DFT results

According to MACE-MPA-0 (machine-learned potential), substitutional S on the B site (S_B) in AlB2-type TiB2 (1 of 16 replaced) has a substitution energy of 3.17 eV. According to BEEF-vdW, substitutional B on the C site (B_C) in tetragonal RhU2C2 (space group I4/mmm) (1 of 10 replaced) (remark: doubtful: it includes the strain energy of another functional's geometry) has a substitution energy of 0.94 eV. At the MS1 level, substitutional Lu on the Cr site (Lu_Cr) in C11b AlCr2 (space group I4/mmm) (1 of 18 replaced) shows a substitution energy of 2.56 eV. According to GGA-PBEsol, Nb substituting for Hf (14-fold site) in Hf5Fe2Au (space group I4/mcm) (1 in 20) has a substitution energy of 0.61 eV. At the r²SCAN+rVV10 level, substitutional Ni on the vanadium site (Ni_V) in L12 Co3V (1 of 8 replaced) (remark: doubtful) shows a substitution energy of -0.57 eV. At the AM05 level, Si substituting for C (site 1 of 2) in Hf8C4N (space group R-3m) (1 in 8) (remark: doubtful: it includes the strain energy of another functional's geometry) shows a substitution energy of 2.59 eV. At the TM level, substitutional Pb on the Si site (Pb_Si) (site 1 of 8) in rhombohedral GeSi8C (space group R3m) (1 of 32 replaced) (remark: doubtful: it includes the strain energy of another functional's geometry) shows a substitution energy of 2.03 eV. At the GGA-PBEsol level, substitutional Pd on the Ag site (Pd_Ag) in tetragonal AgSrSi (space group I-4m2) (1 of 10 replaced) shows a substitution energy of -0.82 eV.